Calculated properties

## niobium subcarbide (Nb<sub>2</sub>C) in P-3m1, trigonal
SevenNet-l3i5 (machine-learned potential) results
remark: without LO-TO splitting
highest-frequency Γ mode without LO–TO splitting: 614 cm-1

## MgCd<sub>2</sub>O<sub>3</sub> in P-3m1, trigonal
r2SCAN meta-GGA results
density: 6.924 g cm⁻³
mean nearest-neighbour distance: 2.249 Å
a: 3.202 Å
c lattice constant: 8.026 Å
⟨d<sub>NN</sub>⟩ (O site, 6-fold coordination): 2.285 Å

## GeSiS2Se2 in C2
HSE06 hybrid DFT results
average volume per atom: 25.7 Å3/atom

## CdZnAl<sub>4</sub>O<sub>8</sub> in F-43m, cubic
PET-OMAD-S (machine-learned potential) results
aggregate compressional wave velocity V<sub>P</sub>: 7.841 km s⁻¹
aggregate shear-wave velocity V<sub>S</sub>: 4.102 km s⁻¹
Debye temperature Θ<sub>D</sub> from the average sound velocity: 633.3 K

## YNiAg in Cmcm, orthorhombic, in the YPtAg lattice
r2SCAN meta-GGA results
mean nearest-neighbour distance: 2.837 Å
⟨d<sub>NN</sub>⟩ (Ni site, 9-fold coordination): 2.900 Å

## Zr<sub>3</sub>S<sub>2</sub>SeTe<sub>3</sub> in R3, rhombohedral
optB86b-vdW results
N(E) within ~0.2 eV of E<sub>F</sub>: 0.221 states/eV per atom

## VMnGa in I4mm, tetragonal, ε = +1.5% along [001], all other strain components zero
LAK results
calculated energy gap: 0.00 eV

## Li<sub>2</sub>HgSnTeSe<sub>3</sub> in Cm, monoclinic
DFT (PBEsol) results
hole effective mass (harmonic mean over directions): 0.270 m0

## coesite (silicon dioxide), +2.4% equibiaxial strain in (100)
PET-OMAD-S (machine-learned potential) results
ΔE vs. the undeformed cell: 7.800 meV/atom
avg. in-plane stress (+ = tension): 4.268 GPa

## bismuth trisulfide (Bi<sub>2</sub>S<sub>3</sub>) in C2/c, monoclinic
rVV10 results
maximum phonon frequency at Γ (simulation cell): 278.6 cm-1

## GaAlB<sub>2</sub>As<sub>2</sub>P<sub>2</sub> in Pm, monoclinic
HSE06 hybrid DFT results
calculated energy gap: 0.92 eV

## Ca<sub>4</sub>AsP<sub>11</sub> in P1, triclinic, -1% equibiaxial strain in (100)
GW (G0W0@PBE) results
calculated energy gap: 1.77 eV